Computed values

[MACE-MPA-0+D3(BJ) (machine-learned potential)] Ba2Ag2S2Se in C2/m, no. 12, (001)-oriented surface, 17.8 Å thick film: specific surface energy = 0.47 J/m²
[GGA-PBEsol] titanium cobalt germanide (Ti4Co7Ge6) in Im-3m, no. 229, Hf incorporated on the Ti sublattice, 1 in every 8 substituted: D(E) averaged from about 0.4 eV below to about 0.4 eV above E_F = 0.732 states/eV per atom
[HSE06+D3] MgSb2F8 in C2/m, no. 12, 2D form, 1 ML: electron band mass = 2.45 m0
[SCAN] ZrNbW4 in F-43m, Fe substituting for W, 1 in 16 (remark: doubtful: it includes the strain energy of another functional's geometry): substitutional energy = 0.67 eV
[r²SCAN] intermetallic Co4Pt5Ni in P4/mmm, no. 123: cell length a = 2.683 Å, length of lattice vector c = 18.46 Å, density ρ = 15.87 g/cm^3, mean nearest-neighbor separation = 2.643 Å, shortest interatomic distance = 2.630 Å
[r²SCAN] intermetallic IrPt2Al3 in I4/mmm, no. 139, neutral missing Al atom (next to 4 Al, 4 Ir and 4 Pt), 24-site supercell (remark: doubtful): D(E) averaged from about 0.4 eV below to about 0.4 eV above E_F = 0.213 states/eV per atom
[HSE] yttrium iridium silicide (Y2Ir3Si5) in C2/c, no. 15, Al incorporated on the Si sublattice (site 1 of 3), 1 in every 20 substituted: D(E) averaged from about 0.4 eV below to about 0.4 eV above E_F = 0.296 states/eV per atom
[HSEsol] 1T-palladium diselenide, 2D form, 1 ML: electron affinity χ = 4.77 eV [measured: PdSe2 (Pbca): electron affinity = 4.35 eV (nanostructure, 10.5 nm thick nanosheet)]